Simulation summary

When a (010) slab of orthorhombic In$_2$Mg$_5$Sr in Immm, orthorhombic (d$_{slab}$ = 13.0 Å) is calculated with optB86b-vdW, the work function Φ is 3.61 eV.
When a (100) slab of monoclinic Ag$_3$RbSe$_2$ in C2/m, monoclinic (d$_{slab}$ = 15.0 Å) is calculated with DFT-PBEsol, the work function Φ is 3.89 eV.
When the (11-20) surface of RuCu2Al6 in P-3m1 (8.1 Å film) is calculated with optB88-vdW, the work function Φ is 4.54 eV.
When a film with its surfaces parallel to the (001) planes of Ga$_2$Ti (thickness ~12 Å, In replacing the outermost Ga atoms) is calculated with DFT-PBEsol, the work function Φ is 4.02 eV.
We ran rMS-RPBEl on the (110) surface of Ti2WAl in P4/mmm (11.4 Å film) and found that its work function Φ is 4.41 eV.
When a (010) slab of orthorhombic RhMg$_2$Ca in Pnma, orthorhombic (d$_{slab}$ = 11.7 Å) is calculated with DFT (r2SCAN), the work function Φ is 3.33 eV.
When a (100) slab of monoclinic TiZrTe$_3$ in P2$_1$/m, monoclinic (d$_{slab}$ = 13.5 Å) is calculated with hybrid DFT (HSE06) (remark: doubtful: this k-mesh is coarse for a metal), the work function Φ is 5.12 eV.
When a (001) slab of monoclinic VGe$_2$O$_6$ in C2/c, monoclinic (d$_{slab}$ = 10.4 Å) is calculated with hybrid DFT (HSE06) (remark: doubtful: the run may have ended in a false, metastable or unconverged electronic or spin state), the work function Φ is 7.45 eV.
We ran DFT (r2SCAN) on a (10$\bar{1}$0) slab of hexagonal GaPd$_2$Sr in P6$_3$/mmc, hexagonal (d$_{slab}$ = 11.3 Å) and found that its work function Φ is 3.31 eV.
We ran DFT-PBEsol on a film with its surfaces parallel to the (10$\bar{1}$0) planes of ZnAgHf (film thickness ~13 Å, plane indexed on the ordered lattice) and found that its work function Φ is 4.22 eV.
When a (010) film of Sc5HfZn6 (about 14 Å thick ({110} on the underlying cubic axes), with Y for the outermost Sc) is calculated with HSEsol, the work function Φ is 3.27 eV.
We ran DFT (r2SCAN) on a (110) slab of cubic IrScLiSb in F$\bar{4}$3m, cubic (d$_{slab}$ = 6.8 Å) and found that its work function Φ is 2.53 eV.